formula  case  method  remark  result
adsorbate-free Al(111) surface  ordered monolayer of the carboxylic acid C7H6O2 (R-COOH → RCOO* + ½ H2, R = phenyl), molecules packed at 3.63 per nm², 1 to a cell  rev-vdW-DF2  not checked against measurements  work function of the bare surface 4.25 eV
a-In-Zn-O (cation ratio In:Zn = 5:1)  O atom (bonded to 3 In; 3.80 Å from the defect) at an O vacancy (charge 0; the missing O was bonded to 3 In; nearest metals In at 1.8 Å, In at 1.9 Å, In at 2.4 Å, Zn at 3.0 Å and In at 3.8 Å)  HSE06 on r2SCAN geometries  such values missed their lab check; a learned potential made the glass  ¹⁷O C_Q 3.11 MHz
amorphous Ga-Zn oxide (Ga:Zn = 1:1)  O atom (bonded to 2 Ga and 1 Zn; 3.41 Å from the defect) at an O vacancy holding two H (charge 0; as two H on metals; the missing O was bonded to 2 Ga and 1 Zn; nearest metals Ga at 1.8 Å, Zn at 2.0 Å, Zn at 3.0 Å, Zn at 3.1 Å and Ga at 3.2 Å)  r2SCAN  not checked against measurements; a learned potential made the glass; includes a lasting rearrangement of the glass; with the core hole its sign may differ  ΔEB(O 1s, initial state) with respect to the pristine-film O average -0.45 eV; initial-state O 1s core-level shift (CLS) from the same atom's binding energy in the pristine structure 0.07 eV
amorphous In-Ga oxide (In:Ga = 1:1)  O atom (bonded to 3 In; to 3 In and 1 Ga without the defect; 2.32 Å from the defect) at an O vacancy with one H 3.0 Å away (charge +1; as H on metal; the missing O was bonded to 2 In and 2 Ga; the metals nearest to the vacant site are In at 2.2 Å, Ga at 2.4 Å, Ga at 2.4 Å, In at 2.8 Å and Ga at 3.4 Å)  LAK on r2SCAN geometries  such values missed their lab check; a learned potential made the glass; the sign means little, as η is near 1  ¹⁷O C_Q 4.34 MHz
Hf-doped 2H-WSe2 (P63/mmc) with 4.17% of W sites substituted (6.7×10²⁰ cm⁻³)  bulk layered host at its undoped r2SCAN+rVV10 lattice constants, regularly spaced neutral dopants, without spin-orbit effects  LAK on r2SCAN+rVV10 geometries  the same calculation in HSE06 missed its lab check  rigid-band optical mass of the undoped host at the same hole density 0.839 m0; unscreened plasma energy of the undoped host in the rigid-band approximation at the same hole concentration 1.49 eV
the aqueous oxidation of the Ge-Si bond of Ge(OH)3-SiH3 (a cluster model of SiGe) by peracetic acid  3 further explicit waters, etchant at 1 mol/L, an alternative to the lowest path found, multistep oxidation  LC-ωPBE-D3(BJ)/SMD//B3LYP-D4  this method missed its lab check; ωB97M-V's barriers for Ge and SiGe are far above those from measured etch rates  Gibbs energy of activation at 25 °C taken as the largest increase from the reactants or any preceding minimum 81.6 kJ/mol
(101)-oriented alpha-cristobalite SiO2 with 4.9 Q3 Si-OH surface sites per nm²  band of the Si-O stretch of O bonded to Ru and Si (mixed with the motion of the slab's own bonds; one mode per cell) at the reacting site after the step O-H* + Ru(EtCp)(dmpd) → O-Ru(dmpd)* + EtCpH (dmpd = 2,4-dimethylpentadienyl), cell covering 1.6 square nanometres  PBEsol  not checked against measurements; the product may have lower forms  infrared intensity per cell for polarization perpendicular to the surface 320 km/mol
gas-phase dissociative ionization e⁻ + NiCl2(SMe2) → NiCl2 + Me2S⁺ + 2 e⁻  -  CCSD(T)//ωB97X-D3(BJ)  not checked against measurements  thermochemical threshold at 0 K 9.77 eV
surface-hydroxylated m-ZrO2(-111) (4.5 OH_br/nm²)  surface Zr atom (bonded to 6 O, and to C of the adsorbate; 1.2 Å below the adsorbate-free surface's top heavy atom) beside the adsorbed product of the step O-Zr(NMe2)3* → O-Zr(NMe2)(NMeCH2)* + HNMe2 (earlier: Zr(NMe2)4 binds at O-H and loses NMe2 as HNMe2), adsorbed at an areal density of 0.75/nm²  r2SCAN ΔSCF on r2SCAN+rVV10 geometries  its lab check passed, but had no case like this; its calibration, in a metal, may not carry over; the product may have lower forms; less sure for a transition metal in a compound  Zr 3d5/2 core-level binding energy (CLBE, from the surface's pre-adsorption vacuum level, aligned to one measured peak) 186.09 eV
gaseous GaMe2(hmds)⁺  doublet, cation of: (bis(trimethylsilyl)amido)dimethylgallium  ωB97X-D3(BJ)  -  distance from the gallium centre to a ligand carbon atom 1.942 Å; interatomic distance d(Ga-N) 1.958 Å; angle between two Ga–C bonds 138 degrees; smallest ∠(C–Ga–N) 110 degrees; maximum bond angle θ(C-Ga-N) 111 degrees
Zn/W co-substituted Pca2₁ Hf0.5Zr0.5O2 (Zn on 6.25% of cation sites, W on 6.25% of cation sites)  zero stress, single Hf14Zr14Zn2W2O64 SQS, single domain, axis 1 ∥ long axis, axis 3 ∥ P (fluorite reference)  r2SCAN+rVV10  not checked against measurements  piezoelectric tensor component d33 -2.3 pm/V; piezoelectric tensor component d31 -5.0 pm/V; piezoelectric tensor component d32 -2.1 pm/V; piezoelectric tensor component d15 -3.8 pm/V; piezoelectric tensor component d24 8.1 pm/V; film piezoelectric modulus d33,f under substrate clamping, along c -4.31 pm/V
CH3CH2CH2CH2* → CH3CH2CH2CH* + H* on the Si/Ti-terminated C54-TiSi2(131) surface (lattice parameters a < b < c)  -  harmonic transition-state theory on rev-vdW-DF2  this method missed its lab check on barriers  log10 of the forward rate coefficient in s⁻¹ at 200 °C 6.4; log10 of the forward rate coefficient in s⁻¹ at 300 °C 7.6; log10 of the forward rate coefficient in s⁻¹ at 400 °C 8.4; log10 of the reverse reaction rate per site in s⁻¹ at unit coverages and 300 °C 5.7
a-Ga-Zn-O (cation ratio Ga:Zn = 1:2)  O atom (bonded to 1 Ga and 2 Zn at 1.81 to 1.93 Å) (the lower in coupling of 2 such), no defects, quench #7  LAK on r2SCAN geometries  such values missed their lab check; a learned potential made the glass  ¹⁷O C_Q 3.31 MHz
Ge vacancy near the SiO2/Si0.5Ge0.5(001) interface (Si0.5Ge0.5 strained to Si)  9.1 Å inside the Si0.5Ge0.5 at interface 2, a site bonded to 2 Ge and 2 Si, Fermi level at Si0.5Ge0.5 VBM, with Ge as reservoir  HISS  one site in one model; not checked against measurements  defect formation energy in charge state +1 4.18 eV; defect formation energy in charge state 0 4.10 eV; defect formation energy in charge state -3 6.50 eV; defect formation energy in charge state -4 8.14 eV
intermediate in the aqueous oxidation of the Si-H bond of SiH(GeH3)2-H (a cluster model of SiGe) by H2O2 with F⁻  3 further explicit waters, etchant at 1 mol/L, its parts already together, multistep oxidation; at this point: adduct  B3LYP-D4/C-PCM  -  Si(central)–H(leaving) bond length 1.490 Å; interatomic distance between Si and O in the new bond 1.915 Å; bond angle between the newly attached and departing groups 90 degrees
gas-phase abstraction Ir(acac)3 + H → Ir(CH3C(O)CHC(CH2)O)(acac)2 + H2  acac: acetylacetonate  PW6B95-D3(BJ)//ωB97X-D3(BJ)  the same calculation in ωB97M-V missed its lab check on transition metals' reaction enthalpies  molar reaction enthalpy ΔrH at T = 298 K -45.0 kJ/mol